{"formula": "AlInAsSb", "sg": "No. 123", "xc": "PET-MAD-S 1.6 (machine-learned potential)", "heat of formation [eV/atom]": -0.03}
{"formula": "molybdenum diphosphide", "sg": "No. 205", "xc": "vdW-DF-cx", "heat of formation [eV/atom]": 0.22}